Calculated properties

At the r2SCAN level, Mg replacing Ca (MgCa) in CaCu3Se3 (R-3, rhombohedral) (1 out of 4) shows a unit-cell parameter a of 6.869 angstrom, a lattice constant c of 20.40 angstrom, an avg. dopant–NN distance (6 neighbors) of 2.804 angstrom and a volume change per atom of -1.960 %.

At the r2SCAN+SOC level, a (001)-oriented surface of MoSi4Ti (C2/m, monoclinic) (thickness t = 7.1 Å) shows a vacuum work function of 4.39 eV.

According to SCAN+rVV10, a neutral Cu interstitial in RbCrSe2 (R3m) (28-atom cell) has a calculated largest energy gap near the Fermi level of 1.004 eV and a calculated HOMO-LUMO energy gap ΔEHL of 0.065 eV.

At the r2SCAN+SOC level, Ge replacing Sn (GeSn) in AgSbSn2 (R-3m, rhombohedral) (1 out of 14) (remark: doubtful: it includes the strain energy of another functional's geometry) shows a substitution energy E_sub of 0.36 eV.